{"compound": "L12 Fe3Pd", "space_group": "Pm-3m", "system": "transition: Curie", "method": "DFT (r2SCAN)", "magnetic disordering energy [meV per spin]": 202, "local magnetic moment size in the magnetically disordered state relative to the ordered state [%]": 100, "pressure difference Δp (magnetically disordered minus ordered) [GPa]": 1.0}
{"compound": "GaLi₂Mn₂Te₅", "space_group": "No. 1", "system": "transition: Curie", "method": "DFT (r2SCAN)", "magnetic disordering energy [meV per spin]": 55, "local magnetic moment size in the magnetically disordered state relative to the ordered state [%]": 99, "pressure difference Δp (magnetically disordered minus ordered) [GPa]": 0.0}
{"compound": "β-manganese dioxide", "space_group": "No. 136", "system": "transition: Néel", "method": "r2SCAN+U", "magnetic disordering energy [meV per spin]": 9, "local magnetic moment size in the magnetically disordered state relative to the ordered state [%]": 101, "pressure difference Δp (magnetically disordered minus ordered) [GPa]": 0.4}